Formula; Case; Functional; Remark; Static dielectric constant perpendicular to c at fixed strain; εzz (static, z ∥ c) at constant strain
w-GaN:Dy with Dy at 25% of cation sites; stress-free, Ga₃₆Dy₁₂N₄₈ SQS supercell, one configuration; LDA; not checked against measurements; 11.25; 13.65
wurtzite AlN with 16.7% Mg and 16.7% Zr on the cation sublattice; (0001) film, +1% epitaxial strain, one Al₃₂Mg₈Zr₈N₄₈ SQS supercell; r²SCAN+rVV10; not checked against measurements; 9.57; 13.45
wurtzite AlN with Ca on 16.7% of the cation sites and Ti on 16.7% of the cation sites; (0001) film at 0% biaxial strain, one quasi-random Al32Ca8Ti8N48 cell; PBEsol; not checked against measurements; 10.84; 13.55
wurtzite AlN with 8.33% Mg and 8.33% Ti on the cation sublattice; (0001) film, -2% epitaxial strain, one Al₄₀Mg₄Ti₄N₄₈ SQS supercell; r2SCAN; not checked against measurements; 8.29; 10.33
wurtzite Al0.67Sc0.33N with Si on 8.33% of the cation sites and C on 8.33% of the anion sites; stress-free, one quasi-random Al28Sc16Si4C4N44 cell; PBEsol; -; 10.56; 15.78
wurtzite Ga0.75Sc0.25N with In on 8.33% of the cation sites; stress-free, one quasi-random Ga32Sc12In4N48 cell; r²SCAN+rVV10; not checked against measurements; 10.57; 12.71
wurtzite GaN with Sc on 41.7% of the cation sites; stress-free, one quasi-random Ga28Sc20N48 cell; PBEsol; not checked against measurements; 11.49; 14.56
wurtzite AlN with 4.17% Mg and 4.17% Ti on the cation sublattice; stress-free, Al₄₄Mg₂Ti₂N₄₈ SQS supercell, one configuration; LDA; -; 8.44; 10.24
w-GaN:Y with Y at 33.3% of cation sites; (0001) film, -2% epitaxial strain, one Ga₃₂Y₁₆N₄₈ SQS supercell; PBEsol; not checked against measurements; 12.02; 14.35
wurtzite GaN with 4.17% Mg and 2.08% Ta on the cation sublattice; stress-free, Ga₄₅Mg₂TaN₄₈ SQS supercell, one configuration; r²SCAN+rVV10; not checked against measurements; 9.72; 10.88
wurtzite GaN with 25% Be and 25% Si on the cation sublattice; stress-free, Ga₂₄Be₁₂Si₁₂N₄₈ SQS supercell, one configuration; PBEsol; not checked against measurements; 10.36; 11.24
wurtzite AlN with O on 6.25% of the anion sites and compensating vacancies on 2.08% of the cation sites; (0001) film at +3% biaxial strain, Al47N45O3 cell; PBEsol; not checked against measurements; 8.56; 11.24